Simulation summary

When a (010)-oriented surface of Ba3NF3 [P2_1/m] (4.0-Å-thick slab) is calculated with HSE06, the calculated minimum direct band gap is 1.684 eV.
When a neutral Co interstitial in UCoGa5 [P4/mmm] (28-atom supercell, referenced to the pure elements) is calculated with PBEsol, the ΔEf is 0.77 eV.